ωB97M-V//ωB97X-D3(BJ) predicts that gaseous V(NCO)4 (name: tetrakis(isocyanato)vanadium) has a V 3d AO contribution to the ionized MO (vertical ionization) of 63 %, a N 2p AO contribution to the ionized MO (vertical ionization) of 18 %, an O 2p AO contribution to the ionized MO (vertical ionization) of 9 %, a C 2p AO contribution to the ionized MO (vertical ionization) of 7 % and a r_rms (ionized orbital, vertical ionization) of 1.8 angstrom.